{"formula": "NiCu2O2", "sg": "C2/c", "case": "↑↑↓↓ spin order", "xc": "DFT-HSE06", "remark": "doubtful: the k-mesh, or the interpolation on it, may be too coarse", "total energy relative to the ferromagnetically initialised calculation [meV per Ni atom]": 6.600}